We ran ωB97M-V//ωB97X-D3(BJ) on gaseous InH3(NCMe) (name: (acetonitrile)trihydridoindium) and found that its In 5p character of the added electron's orbital in the dissociated anion is 74 %, its In 5s character of the added electron's orbital in the dissociated anion is 13 %, its H 1s character of the added electron's orbital in the dissociated anion is 10 % and its square root of the mean-square radius of the fragmented anion's excess-electron orbital is 2.2 Å. We ran r2SCAN+rVV10 on La-doped rutile TiO2 with 2 La replacing Ti and 1 O vacancy per 8 formula units (lowest arrangement found, (110) film at +2% biaxial strain, space group P1, the ideal rutile cell's axes a ≤ b) (remark: not checked against measurements; the rutile cell is partly reconstructed; for one orientation of the dopants) and found that its cell parameter a is 4.978 Å, its b is 5.013 Å, its unit-cell dimension c is 3.178 Å, its V per formula unit is 38.94 Å^3 and its maximum deviation of the cell angles from 90° is 9.3 deg.